DFT results

| Formula | Case | Functional | Remark | Result |
|---|---|---|---|---|
| antipolar orthorhombic Hf<sub>0.5</sub>Zr<sub>0.5</sub>O<sub>2</sub> (Pbca) with 6.25% of the cations replaced by La and 3.12% of the anions by H | fully relaxed, single Hf<sub>15</sub>Zr<sub>15</sub>La<sub>2</sub>O<sub>62</sub>H<sub>2</sub> SQS | r2SCAN+rVV10 | not checked against measurements | shortest lattice parameter of the pseudocubic cell 5.044 Å; intermediate pseudocubic lattice parameter 5.102 Å; longest edge of the pseudocubic cell 5.263 Å |
| reaction Mo(CH3C(CH2)(CH3)N)((CH3)3CN)(N(CH3)2)2* → Mo((CH3)3CN)(N(CH3)2)2* + CH3C(CH2)(CH3)N* on Mo/Si-terminated tetragonal MoSi2(110) | - | rev-vdW-DF2 | the barrier may be too low, as DFT didn't follow the whole path | stretched Mo-N bond length in the TS geometry (bond breaking) 2.78 Å; rigid-slab imaginary frequency at the first-order saddle point, given as a positive number 47 cm⁻¹; net Bader charge of the adsorbate at the transition state -1.28 e; ZPE(TS) − ZPE(reactant state) -0.03 eV |